A thin (101̄0)-oriented layer of Ti₂NiAl₃ (~9 Å thick, indexed on the ordered crystal's axes, outermost Al replaced by Cu) was studied in HSE12, where its calculated band gap Eg equals 0.00 eV.
Within LDA, the (110) surface of Ni3Te2Se4 in C2/m (10.8 Å film) is found to have a calculated band gap Eg of 0.00 eV.